Simulation summary

free-standing (101) slab of tetragonal (P42/nmc) HfO₂ with 6 cation layers, indexed on a 3.6 × 3.6 × 5.2 Å cell, with 2 H2O taken up on each face, doped with 1 Ti for Hf per 45 Å² cell, dopants in the middle layers; r2SCAN+rVV10 (remark: not checked against measurements; sensitive to the arrangement of H; the k-mesh can miss a band edge); vacuum level minus VBM at the face whose vacuum level was higher before doping 6.66 eV; IE on the side of the slab with the lower vacuum level before doping 6.93 eV; electron affinity of the surface that had the higher vacuum level before doping 3.59 eV; EA of the face with the lower vacuum level before doping 3.85 eV; theoretical VBM–CBM gap (counting any surface states) 3.08 eV
Ge(100)-(2×1) with 0.5 ML SH and 0.5 ML H (one of each on every dimer, SH all on one side of the row), band of the S-H stretch of SH bonded to Ge (one mode per cell) at the reacting site before the step S-H* + HfCl4 → S-HfCl3* + HCl, simulation cell of 1.3 nm²; DFT-PBEsol (remark: not checked against measurements; rough, from few k-points); IR intensity per cell summed over both in-plane directions 39 km/mol
a 6-layer stack of WSe2 in AbA BcB AbA BcB CaC BcB stacking, sites lettered from the bottom, anions in capitals; r2SCAN+rVV10 (remark: not checked against measurements); VBM weight on layer 6 from the bottom 8 %; CBM energy at 0.56 of the distance from Γ to K, referenced to the top-surface vacuum level -3.838 eV; contribution of layer 1 from the bottom to the conduction band minimum 9 %; contribution of layer 2 from the bottom to the conduction band minimum 21 %; contribution of layer 3 from the bottom to the conduction band minimum 36 %; contribution of layer 4 from the bottom to the conduction band minimum 23 %
As₂Se₃ (C2/m), Te incorporated on the Se sublattice (Te_{Se}), 4i Wyckoff site, 3 As neighbours, mean distance 2.62 Å; r2SCAN+rVV10; QTAIM charge of the Te atom with the defect in the 0 charge state -0.01 e
monoclinic ZrO₂, space group P21/c, with La on 6.25% and Nb on 6.25% of cation sites, in-plane lattice fixed to the polar phase's (001) plane at 0% biaxial strain, most stable orientation of this phase, one Zr₂₈La₂Nb₂O₆₄ special quasirandom structure; HSE06 on r2SCAN+rVV10 geometries (remark: not checked against measurements); E_HOMO − E_HOMO(polar Pca2_1 film), anion-aligned -0.04 eV; E_CBM − E_CBM(polar Pca21 film), aligned at the anions -0.06 eV
Si-Si bond oxidation step in aqueous H₂SO₅ for Si(OH)F-Si on a (100)-like edge of a ten-atom cage cluster cut from bulk Si and terminated with H, microsolvated by 3 additional waters, 1 M etchant with its components preassociated, oxidation via a stepwise route; B3LYP-D4/C-PCM (remark: this method missed its lab check; a lower path may exist); increase in Gibbs energy at 25 °C across the pair of points setting the barrier in ωB97M-V 61.4 kJ mol⁻¹
gas-phase ligand exchange Ru(CH3)Cp(CO)2 + Al(CH3)3 → Ru(CH3)2(CO)2 + Al(CH3)2Cp; ωB97M-V//ωB97X-D3(BJ) (remark: not checked against measurements); heat of reaction ΔH at 298 K 210.4 kJ mol⁻¹; Gibbs free energy of reaction at 100 °C and 1 bar 198.8 kJ mol⁻¹; Gibbs free energy of reaction at 200 °C and 1 bar 195.3 kJ mol⁻¹; Gibbs free energy of reaction at 300 °C and 1 bar 191.8 kJ mol⁻¹; Gibbs free energy of reaction at 400 °C and 1 bar 188.2 kJ mol⁻¹
amorphous In-Zn-O with In:Zn = 2:1, In atom (bonded to 5 O and 1 H; to 6 O without the defect; 1.97 Å from the defect) at interstitial H (charge -1; as H on metal; nearest metals In at 1.9 Å, In at 2.0 Å, In at 2.2 Å, In at 3.0 Å and Zn at 3.3 Å); HSE06 on r2SCAN geometries (remark: such values missed their lab check, which had only other elements; a learned potential made the glass; usually not the lowest form at this charge; includes a lasting rearrangement of the glass); ¹¹⁵In quadrupolar coupling constant C_Q -106 MHz